DFT-PBE run on Zn5S3SeTe (space group Cm), neutral S vacancy (site 3 of 3), 30-atom cell, from the pure elements finished: defect formation energy = 3.39 eV